## AuLaPdTi₂ (No. 107)
HSE06 hybrid DFT results
bulk elastic modulus: 103 GPa

## LiNaTe (No. 189)
r2SCAN meta-GGA results
E_f: -1.2 eV atom⁻¹